DFT results

| formula | symmetry | method | volumetric mass density [g/cc] | energy relative to the most stable decomposition products [meV atom⁻¹] | cohesive energy (E_coh) [eV per atom] |
|---|---|---|---|---|---|
| SrPb2Cl6 | Pnnm, orthorhombic | r2SCAN | 3.91 | 53 | 3.52 |